r²SCAN run on Na6PdCl8 [Fm-3m] finished: mean spins with what they induce (Pd) = 2 μB
r2SCAN+U run on PbMn(SO4)2 [P4_32_12] finished: mean spins with what they induce (Mn) = 5 μB
r2SCAN+U+rVV10 run on CsTlWCl6 [P312] finished: mean spins with what they induce (W) = 2 μB
r²SCAN run on AgPdF4 [I4/mcm] finished: mean spins with what they induce (Pd) = 1 μB
r²SCAN run on Tl2RuBr2F4 [P-1] finished: mean spins with what they induce (Ru) = 2 μB
r2SCAN+U+rVV10 run on MnMo2O8 [P-1] finished: mean spins with what they induce (Mn) = 3 μB
r²SCAN run on FrMnP [P4/nmm] finished: mean spins with what they induce (Mn) = 4.52 μB
r2SCAN+U run on AgFeCr2O8 [P-3m1] finished: mean spins with what they induce (Fe) = 5 μB
r2SCAN+U run on TlCrF4 [C2/c] finished: mean spins with what they induce (Cr) = 3 μB
r2SCAN+U+rVV10 run on Pb3VBr8 [R-3m] finished: mean spins with what they induce (V) = 3 μB
r2SCAN+U run on BaMoOF4 [Pbcm] finished: mean spins with what they induce (Mo) = 2 μB
r²SCAN run on VCrAl [P3m1] finished: mean spins with what they induce (V) = 1.56 μB, mean spins with what they induce (Cr) = 2.02 μB